Simulation summary

r²SCAN on HSE06 geometries gives a Ca atom occupying an In lattice site in bixbyite indium oxide (charge +1, spin 1, on the In site with 6 O at a mean 2.18 Å, about Ci symmetry, nucleus: Ca with 6 O at 2.28 to 2.37 Å, part of the defect, 2.37 Å from the atom with the most spin) (remark: a lower, rearranged state exists; the isotropic part lacks core polarization) an isotropic ⁴³Ca hyperfine coupling a of 2.43 MHz and an axial ⁴³Ca hyperfine coupling b (A∥ = a + 2b) of -0.14 MHz.